Simulation summary

| Crystal | Space group | Method | Theoretical band gap [eV] |
|---|---|---|---|
| C8H16N2S4 | P21/c, monoclinic | hybrid DFT (HSE06) | 4.27 |
| CdZnPdF6 | P-31c, trigonal | hybrid DFT (HSE06) | 4.16 |
| Sr3Cr2O8 | P1, triclinic | hybrid DFT (HSE06) | 2.27 |
| LiEuPS4 | I41/acd, tetragonal | hybrid DFT (HSE06) | 2.51 |
| squaric acid (C4H2O4) | - | hybrid DFT (HSE06) | 4.11 |
| BiIn2TaO8 | Cmmm, orthorhombic | hybrid DFT (HSE06) | 1.66 |
| CsMn2Br6 | C2/m, monoclinic | hybrid DFT (HSE06) | 0.55 |
| Tl2CdU2Se6 | C2/m | hybrid DFT (HSE06) | 1.97 |
| NaAgFeCl5 | C2/c | r²SCAN+U+rVV10 | 1.84 |
| calcium scandate | Fd-3m, cubic | hybrid DFT (HSE06) | 5.57 |
| LaIrPtSi2 | P4/nmm, tetragonal | DFT (r2SCAN) | 0.00 |
| K2Pt(NO2)4Cl2 | P21/c, monoclinic | hybrid DFT (HSE06) | 3.31 |